## monoclinic AlInTe3 (Cc, no. 9)
r2SCAN results
ρ_calc: 4.99 g/cc
E_hull (compound itself excluded from the hull): 6 meV/atom
E_coh per atom: 3.06 eV atom⁻¹

## hexagonal GeOsZr (P-62m, no. 189)
r2SCAN results
theoretical bandgap energy: 0.00 eV

## rhombohedral Ag3Al5 (R3m, no. 160), spin-orbit: if heavy
r2SCAN with the coupling to phonons results
r2SCAN electronic specific heat coefficient γ, including any spin-orbit correction: 6.82 mJ/(mol K²)

## tetragonal CaO9V4 (P4/n, no. 85), temperature: 300, grain: 50, mass of: Ca, mass: 300.0
Boltzmann equation in r2SCAN+U, with Ca's mass set to 300 results
r2SCAN+U BTE mode-averaged phonon linewidth normalized by frequency at 300 K with mass substitution on one element: 1.33 %
relative coherence contribution to the lattice thermal conductivity at 300 K (BTE, r2SCAN+U, mass of one element modified): 7.31 %
four-phonon scattering fraction for heat-carrying phonons at 300 K (BTE, r2SCAN+U, one element's mass changed): 5.8 %
phonon MFP at 50% κ_L accumulation at 300 K from the r2SCAN+U BTE with the atomic mass of one element modified: 64.2 nm